{"compound": "4H-SiC", "system": "carbon antisite on the silicon site complexed with a vanadium dopant on a silicon site, 4H polytype, charge -1, spin 1, on the quasi-cubic site of Si and the quasi-cubic site of Si, about C1 symmetry, nucleus: Si with 4 C at 1.85 to 1.91 Å, 3.17 Å from the atom with the most spin", "method": "PBEsol on HSE06 geometries", "spin-up minus spin-down electron count in the atom's Voronoi cell [electrons]": 0.011}
{"compound": "monoclinic HfO2", "space_group": "P2_1/c, #14", "system": "scandium dopant on a hafnium site complexed with a copper interstitial defect, charge +1, spin 1/2, about C1 symmetry, nucleus: Hf with 7 O at 2.04 to 2.27 Å, 3.76 Å from the atom with the most spin", "method": "r2SCAN on HSE06 geometries", "spin-up minus spin-down electron count in the atom's Voronoi cell [electrons]": 0.003}
{"compound": "hexagonal La2O3", "space_group": "P-3m1", "system": "F on O's site next to N on O's site, charge -1, spin 1/2, on the O site with 6 La at a mean 2.73 Å and the O site with 4 La at a mean 2.39 Å, about Cs symmetry, nucleus: La with 1 N at 2.33 Å, 5 O at 2.35 to 2.89 Å and 1 F at 2.82 Å, 3.73 Å from the atom with the most spin, mean of 2 alike", "method": "DD-PBE0 on HSE06 geometries", "remark": "this charge is never the stable one; the defect's images may have set the spin's place", "spin-up minus spin-down electron count in the atom's Voronoi cell [electrons]": 0.043}
{"compound": "Ge", "system": "substitutional manganese impurity, at the measured lattice, charge -2, spin 5/2, about Td symmetry, nucleus: Ge with 3 Ge at 2.43 to 2.44 Å and 1 Mn at 2.46 Å, 2.46 Å from the atom with the most spin, mean of 4 alike", "method": "PBEsol on HSE06 geometries", "spin-up minus spin-down electron count in the atom's Voronoi cell [electrons]": 0.031}
{"compound": "Si", "system": "substitutional zinc impurity complexed with a sodium interstitial defect, charge 0, spin 1/2, about Cs symmetry, nucleus: Si with 4 Si at 2.35 to 2.36 Å, 3.75 Å from the atom with the most spin, mean of 2 alike", "method": "r2SCAN on HSE06 geometries", "remark": "probably depends on the cell's size", "spin-up minus spin-down electron count in the atom's Voronoi cell [electrons]": 0.033}
{"compound": "C", "space_group": "Fd-3m", "system": "Al on C's site next to Mg on C's site, charge +1, spin 1, about C3v symmetry, nucleus: C with 4 C at 1.53 to 1.54 Å, 2.39 Å from the atom with the most spin, mean of 6 alike", "method": "r2SCAN on HSE06 geometries", "spin-up minus spin-down electron count in the atom's Voronoi cell [electrons]": 0.034}
{"compound": "GaAs", "system": "sodium dopant on a gallium site, charge -1, spin 1/2, about C3v symmetry, nucleus: Ga with 4 As at 2.41 to 2.47 Å, 6.71 Å from the atom with the most spin, mean of 3 alike", "method": "r2SCAN on HSE06 geometries", "spin-up minus spin-down electron count in the atom's Voronoi cell [electrons]": 0.004}
{"compound": "HfZrO4", "space_group": "Pc", "system": "Ta on Hf's site next to Y on Hf's site, polar orthorhombic phase, Hf and Zr in alternate (001) planes, charge +1, spin 1/2, about C1 symmetry, nucleus: Hf with 7 O at 2.03 to 2.22 Å, 2.21 Å from the atom with the most spin", "method": "r2SCAN on HSE06 geometries", "remark": "a lower, rearranged state exists", "spin-up minus spin-down electron count in the atom's Voronoi cell [electrons]": -0.015}